Simulation summary

According to r2SCAN meta-GGA, an O atom (bonded to 2 In and 1 Ga; 2.93 Å from the defect) at interstitial H (charge -1; as H on metal; nearest metals Ga at 1.7 Å, Zn at 1.9 Å, Ga at 2.4 Å, Ga at 2.6 Å and Ga at 3.2 Å) in InGaZnO4 quenched into the amorphous state at 3 K ps⁻¹ (remark: such values missed their lab check; a learned potential made the glass; usually not the lowest form at this charge) has a C_Q(¹⁷O) of 4.93 MHz and an EFG asymmetry parameter η of 0.56. According to PBEsol ΔSCF on r²SCAN+rVV10 geometries, a surface Hf atom (bonded to 6 O, and to N of the adsorbate; 0.9 Å below the adsorbate-free surface's top heavy atom; one of 3 alike) beside the adsorbed product of the step Hf(NMe2)4 → Hf(NMe2)3* + NMe2* on clean (-111) face of HfO2 in the monoclinic phase (θ = 0.76 nm⁻²) (remark: its lab check passed, but had no case like this; the product may have lower forms; less sure for a transition metal in a compound) has a ΔEB(Hf 4f7/2) relative to the substrate line of -0.04 eV. At the scalar-relativistic CCSD(T) level, an isolated Be⁰–Tc⁰ atom pair (lowest state found, impact parameter b = 0, vs. Ecm) (remark: not checked against measurements) shows a r_min at 1000 eV of 0.354 angstrom and a r_min at 3000 eV of 0.2134 angstrom. According to transition-state theory on ωB97M-V//r²SCAN+rVV10, the etch step (*Si)2GeF2 + HF(g) + H2O(g) → (*Si)GeF3 + *SiH + H2O(g) (HF breaking the Ge-Si back bond, with H2O as the proton's relay; once the site has reacted with 1 HF) on Si0.5Ge0.5(100)-(2×1), with one H on each dimer atom (one Ge at the site coordinated before the step to F at 1.74 and 1.76 Å and Si at 2.39 and 2.39 Å, 1.22 nm² simulation cell) (remark: r2SCAN+rVV10 missed its lab check on barriers; a lower path may exist; one random arrangement of the alloy) has a log10(k/s⁻¹) from the adsorbed state at 25 °C of -23.3, a log10(k/s⁻¹) from the adsorbed state at 250 °C of -8.2 and a log10(k/s⁻¹) from the adsorbed state at 600 °C of -0.2. At the r²SCAN ΔSCF on r²SCAN+rVV10 geometries level, a Ga atom (bonded to 3 C, and to N of the surface) of intact adsorbed GaMe3 on pristine TiN (100) facet (θ = 0.86 nm⁻²) (remark: its lab check passed, but had no case like this; its calibration, in a metal, may not carry over; the hole is probably overscreened in this small cell) shows a Ga 2p3/2 core-level binding energy (CLBE, Fermi-level reference, aligned to one measured peak) of 1117.47 eV. At the r2SCAN meta-GGA level, a Ga atom (bonded to 4 O; 3.27 Å from the defect) at interstitial H (charge -1; as a hydroxyl; nearest metals In at 2.4 Å, In at 2.5 Å, In at 2.9 Å, Ga at 2.9 Å and Ga at 3.3 Å) in amorphous In-Ga-Zn oxide (In:Ga:Zn = 3:1:1) (remark: not checked against measurements; a learned potential made the glass; metals trap two of the electrons, and in HSE06 such forms are almost never as stable as charge +1; without the cell's charged background, about 0.2 eV higher per unit of positive charge; with the core hole its sign may differ) shows an initial-state gallium 1s core-electron binding energy minus its mean value in the film without defects of 0.41 eV and a change in the atom's initial-state Ga 1s binding energy on introducing the defect of 0.08 eV. According to r²SCAN+rVV10, a Ta atom (in C8H24N4Ta; bonded to 4 N, and to O of the surface) of reacted Ta(NMe2)5 (split into C8H24N4Ta (on O) and C2H6N (on Si)) on dried non-crystalline SiO2 with strained, surface-exposed Si and free OH at an areal density of 1.4 nm⁻² (θ = 0.69 nm⁻²) (remark: one small patch, and a learned potential made the glass; the surface is metastable, as it has a lower form; other products may be lower) has a min. Ta-N bond distance of 1.95 angstrom, a longest Ta–N bond of 2.04 angstrom, a Ta–O bond length to the surface of 2.04 angstrom and a perpendicular height above the outermost heavy atom of the adsorbate-free substrate of 1.2 angstrom. At the PBE0-D3(BJ)//ωB97X-D3(BJ) level, the ionizing electron–SiH3SiH collision producing SiH + SiH3⁺ + 2e in the gas phase (remark: not checked against measurements) shows a thermochemical reaction threshold ΔE(0 K) of 10.81 eV. At the r²SCAN+rVV10//rev-vdW-DF2 level, RhCl(CO)2* → Rh(CO)2* + Cl* on Rh(111) precovered with 6.0 CH3/nm² (surface cell area 1.01 nm²) (remark: the same calculation in rev-vdW-DF2 missed its lab check on clean surfaces' barriers; the layer rearranges into a higher form than its reference, and a lower one may exist; the search may have missed a lower arrangement of the layer; the slab's lower magnetic state isn't used) shows an activation energy from the adsorbed reactant of 0.62 eV, a saddle-point energy with respect to the gaseous reactant of -2.96 eV and a change in transition-state energy from the clean surface, with both energies relative to the gas of 0.92 eV. According to r²SCAN+rVV10//rev-vdW-DF2, MoOCl* on tetragonal MoSi2(110) (Mo/Si termination) (remark: the same calculation in rev-vdW-DF2 missed its lab check) has an adsorption energy E_ads (negative = bound) of -5.36 eV and an E_f (vs. Mo(s), HCl(g), H2O(g), H2(g)) of -2.09 eV. According to harmonic transition-state theory on rev-vdW-DF2, the reaction AlH3Cl(a) → AlH3(a) + Cl(a) on Al-terminated γ-TiAl(110) (remark: this method missed its lab check on barriers; the saddle has no imaginary mode on a rigid slab) has a log10 of the reverse reaction rate per site in s⁻¹ at unit coverages and 300 °C of 10.1. According to r²SCAN ΔSCF on r²SCAN+rVV10 geometries, a C atom (bonded to 3 H and Al; one of 3 alike) of intact adsorbed AlMe3 on amorphous Si3N4 with 4.3 NH2 and 4.3 NH per nm² (coverage 0.86 per nm²) (remark: not checked against measurements; one small patch, and a learned potential made the glass; the surface is metastable, as it has a lower form) has a shift in C 1s binding energy from that of C bonded to 3 H and Al in gaseous trimethylaluminum (TMA) of -2.44 eV, an initial-state contribution to the C 1s core-level shift relative to C bonded to 3 H and Al in gas-phase AlMe3 of -1.14 eV and a final-state (screening) part of the C 1s shift (relative to C bonded to 3 H and Al in gaseous AlMe3) of -1.30 eV. According to ωB97M-V//ωB97X-D3(BJ), gaseous SiF3(OSiH3) (name: trifluoro(siloxy)silane) has a H 1s weight in the hole orbital created by vertical ionization of 43 %, an O 2p weight in the hole orbital created by vertical ionization of 35 %, a Si 3p weight in the hole orbital created by vertical ionization of 16 % and a √⟨r²⟩ of the orbital emptied upon vertical ionization of 1.7 angstrom. According to r²SCAN + dilute-defect thermodynamics, Al on Hf's site in HfAl in Cmcm (remark: not checked against measurements) has an effective defect formation energy in the stoichiometric compound at low temperature of 1.33 eV. At the r2SCAN meta-GGA level, Si in Fd-3m, no. 227 ([110] tensile deformation with full transverse and shear relaxation) shows a min. Si-Si distance at max. stress (neighbors defined at zero strain) of 2.34 angstrom and a longest Si–Si bond length at peak stress (bonds as defined in the unstrained crystal) of 2.60 angstrom. At the RPBE ΔSCF on r²SCAN+rVV10 geometries level, a surface O atom (bonded to 3 Mo, and to Ti of the adsorbate; 0.1 Å above the adsorbate-free surface's top heavy atom) beside reacted TiCl4 (split into Cl2Ti (on Mo and O) and 2 × Cl (on Mo)) on 0.5 ML O(3-fold hollow)/Mo(110)-(2×1) (θ = 0.89 nm⁻²) (remark: its lab check passed, but had no case like this; other products may be lower) shows an O 1s core-level binding energy (CLBE, Fermi-level reference, aligned to one measured peak) of 531.03 eV.